Simulation summary

Within AM05, V₂Ta₃S₈ (C2/m, No. 12) is found to have a density of states within about 0.4 eV of the Fermi level of 0.723 states/eV per atom, a spin polarisation near the Fermi level of 17.77 % and a largest spin moment on one atom of 1.464 μB.
Within PBEsol, a neutral missing C atom (next to 2 Nb, 2 Ta and 2 Ti) in NbTaTi₂C₄ (Pmmm, No. 47) (32-atom simulation cell) is found to have a density of states within about 0.4 eV of the Fermi level of 0.289 states/eV per atom.
Mg incorporated on the Ca sublattice in Al₃PtCa₂ (R3̄m, No. 166) (25% Mg-doped) was studied in HSE06, where its density of states within about 0.4 eV of the Fermi level equals 0.335 states/eV per atom.
Fe₂RbTe₃ (C222₁, No. 20) was studied in HSE06 (remark: doubtful: the cells may differ in a second way, such as a distortion that only some of them made, so their differences needn't come from the stated change), where its density of states within about 0.4 eV of the Fermi level equals 0.129 states/eV per atom.